BaBiS3 [Pm-3m] was studied in HSE, where its calculated band gap E_g equals 0.00 eV.